First-principles data

Compound, Space group, Case, Theory, Remark, Result
GaCuBr₄, "C2, No. 5", -, MN12-L, -, computed energy gap 1.90 eV
Nb₅Ta₆(001) surface, "C2/m, No. 12", d_slab = 18.5 Å, HSE06 hybrid DFT, doubtful: it includes the strain energy of another functional's geometry, surface energy σ 2.84 J m-2
GaV₅Ge₂, "C2/c, No. 15", "neutral germanium-on-gallium antisite, 32 atoms/cell", GGA-PBEsol, -, density of states N(E) averaged over approximately EF ± 0.4 eV 0.817 states/eV per atom
Rb5Cl4I, I4/mmm, "(110) surface, 10.1 Å film", PET-OMat-S (machine-learned potential), -, surface energy σ 0.07 J m-2